Q: What does LDA on r2SCAN+rVV10 geometries give for an unsupported 5-cation-layer ZrO2 (211) slab cleaved from the antipolar Pbca phase (reference cell for hkl: 10.1 × 5.3 × 5.1 Å, adsorbate loading per face: 4 H2O per 91 Å²) (remark: not checked against measurements; sensitive to the arrangement of H)?
A: The absolute value of the vacuum-level discontinuity across the film is 0.00 eV.

Task: estimate the r2SCAN+rVV10 result for an unsupported 5-cation-layer HfO2 (101) slab cleaved from the tetragonal P42/nmc phase (reference cell for hkl: 3.6 × 3.6 × 5.2 Å, adsorbate loading per face: 1 HF per 45 Å²) (remark: not checked against measurements; sensitive to the arrangement of H).
Answer: absolute value of the vacuum-level discontinuity across the film 0.00 eV and IP − IP_bare (each from the bulk valence band edge and averaged over both faces) 0.19 eV